DFT results

Rh(111) surface carrying 12.1 adsorbed sulfur atoms per nm², with no termination before adsorption, reaction S(g) → S(surface), surface area of 0.75 nm² per cell | rev-vdW-DF2//r²SCAN+rVV10 (remark: r2SCAN+rVV10 missed its lab check; a rebuilt layer, which a real surface needn't reach; r2SCAN+rVV10's magnetism here may be an artefact) | average reaction energy from zero to this coverage: -4.56 eV